DFT results

- cubic RuAl (ruthenium monoaluminide) (Pm-3m, #221), randomly distributed substitutional Ga on Al sites, mean over directions with stationary atoms, defect-to-lattice-site ratio 6.1:100, or 12% of the aluminum positions: PBEsol + Kubo-Greenwood (remark: the extrapolation to zero broadening is over 20% unsure) ρ0 2.2 uOhm cm, specific residual resistivity of the defects ρ0/c 0.36 μΩ cm per % of sites
- CoSi (P213), randomly placed interstitial N atoms, 3.1 per 100 lattice sites, begun with parallel moments, atoms at rest, averaged over directions, two spin channels in parallel: LDA + Kubo-Greenwood on PBEsol geometries (remark: not checked against measurements; spin mixing could raise it; unreliable and perhaps mostly an artifact, as the method gives even the perfect crystal a sizable resistivity; the host has few or slow carriers, so it may be off severalfold) ρ0 379 uOhm cm, specific residual resistivity of the defects ρ0/c 120 μΩ cm per % of sites
- cubic Al3Sc (scandium trialuminide) (Pm-3m, #221), randomly distributed substitutional Zr on Sc sites, mean over directions with stationary atoms, defect-to-lattice-site ratio 5.8:100, or 23% of the scandium positions: LDA + Kubo-Greenwood on PBEsol geometries (remark: the extrapolation to zero broadening is over 20% unsure) ρ0 6.1 uOhm cm, specific residual resistivity of the defects ρ0/c 1.1 μΩ cm per % of sites
- orthorhombic NiSi (nickel monosilicide) (Pnma, #62), randomly distributed substitutional In on Si sites, mean over directions with stationary atoms, defect-to-lattice-site ratio 12.0:100, or 24% of the silicon positions: PBEsol + Kubo-Greenwood (remark: a cell changed shape, which a film might not allow) ρ0 53.7 uOhm cm, specific residual resistivity of the defects ρ0/c 4.5 μΩ cm per % of sites
- tetragonal CuAl2 (copper dialuminide) (I4/mcm, #140), randomly distributed substitutional Re on Cu sites, mean over directions with stationary atoms, defect-to-lattice-site ratio 11.9:100, or 36% of the copper positions: PBEsol + Kubo-Greenwood (remark: not fully relaxed) ρ0 100 uOhm cm, specific residual resistivity of the defects ρ0/c 8.4 μΩ cm per % of sites
- hexagonal Ru (elemental ruthenium) (P63/mmc, #194), randomly distributed substitutional Br on Ru sites, concentration of 6.2 per 100 host sites, no thermal vibrations, isotropic average: LDA + Kubo-Greenwood on PBEsol geometries ρ0 53.3 uOhm cm, specific residual resistivity of the defects ρ0/c 8.5 μΩ cm per % of sites
- cubic Cu (copper) (Fm-3m, #225), randomly distributed substitutional Ar on Cu sites, concentration of 2.9 per 100 host sites, no thermal vibrations, isotropic average: LDA + Kubo-Greenwood on PBEsol geometries (remark: the lattice partly rebuilt itself on relaxing; a cell changed shape, which a film might not allow) ρ0 14.4 uOhm cm, specific residual resistivity of the defects ρ0/c 5.0 μΩ cm per % of sites
- cubic Mo (molybdenum) (Im-3m, #229), randomly distributed substitutional Ru on Mo sites, concentration of 3.0 per 100 host sites, no thermal vibrations, isotropic average: r2SCAN + Kubo-Greenwood on PBEsol geometries ρ0 7.2 uOhm cm, specific residual resistivity of the defects ρ0/c 2.4 μΩ cm per % of sites
- cubic Rh (elemental rhodium) (Fm-3m, #225), randomly distributed substitutional In on Rh sites, concentration of 2.9 per 100 host sites, no thermal vibrations, isotropic average: PBEsol + Kubo-Greenwood ρ0 9.9 uOhm cm, specific residual resistivity of the defects ρ0/c 3.4 μΩ cm per % of sites
- cubic HfN (hafnium(III) nitride) (Fm-3m, #225), randomly distributed substitutional Ru on Hf sites, mean over directions with stationary atoms, defect-to-lattice-site ratio 12.0:100, or 24% of the hafnium positions: PBEsol + Kubo-Greenwood (remark: the true value may be far higher, owing to localization; not fully relaxed) ρ0 452 uOhm cm, specific residual resistivity of the defects ρ0/c 38 μΩ cm per % of sites
- orthorhombic TiSi2 (titanium disilicide) (Fddd, #70), randomly distributed substitutional In on Si sites, mean over directions with stationary atoms, defect-to-lattice-site ratio 11.9:100, or 18% of the silicon positions: LDA + Kubo-Greenwood on PBEsol geometries ρ0 56.4 uOhm cm, specific residual resistivity of the defects ρ0/c 4.7 μΩ cm per % of sites
- structurally amorphous Rh35Ta65, prepared by melt quenching, static atoms: PBEsol + Kubo-Greenwood (remark: the same calculation in r2SCAN missed its lab check on glasses; a learned potential made the glass) ρ_res 134 uOhm cm